First-principles data

At the PBEsol level, Ba2RuH6 [#225] shows a calculated largest Eg near the Fermi energy of 1.769 eV and a calculated HOMO-LUMO gap of 1.769 eV.

At the PBEsol level, a (110) film of PtHg (about 8 Å thick, with Mn for the outermost Hg) shows a work function of 4.8 eV.

According to HSE06, the (100) surface of VTaC2 [C2/m] (12.9 Å film) (remark: doubtful: it includes the strain energy of another functional's geometry) has a surface formation energy of 1.5 J m⁻².

According to PET-OMat-S (machine-learned potential), tellurium substituting for arsenic (site 2 of 4) in Al3B3As4Sb2 [#156] (1/12 substitution) has a substitutional energy of 0.6 eV.

At the PBEsol level, Ta2MoPd [#123] shows a calculated electronic band gap of 0.0 eV.

At the r²SCAN+SOC level, neutral zinc on the palladium site (site 3 of 5) in ScPd14Zn [#123] (supercell size: 32 atoms, reference: pure elements) (remark: doubtful: it includes the strain energy of another functional's geometry) shows a defect formation energy of -1.2 eV.

At the PET-MAD-S 1.6 (machine-learned potential) level, Sr substituting for Ba in Ba2Mg17 [R-3m] (1 in 4) shows a substitutional energy of 0.2 eV.

At the MS1 level, K2Li4LuScSb4 [#12] shows a hole conductivity effective mass (directional harmonic mean) of 0.389 m_0.